DFT-LDA gives the (111) face of cubic Ru (elemental ruthenium) (Fm-3m, cubic) (6.6 Å film) a vacuum work function of 5.4 eV. Experiment gives Ru (hexagonal close packed, P63/mmc) a work function of 4.71 eV.
revPBE predicts that the (110) face of beta-PbLi (Pm-3m, cubic) (9.9 Å film) has a vacuum work function of 3.6 eV.